Within hybrid DFT (HSE06), scandium aluminate (#11) is found to have a theoretical band gap E_g of 6.72 eV.